DFT results

Formula, Case, Method, Remark, ΔE_stack vs. AbC AbC [meV per unit cell], d_int (distance between the layers' facing atomic planes) [Å]
parallel bilayer of GeI2 midway between AbC AbC and AbC BcA stacking, "sites lettered from the bottom, anions in capitals", rev-vdW-DF2, not checked against measurements; sensitive to the choice of valence shells, 18.94, 3.513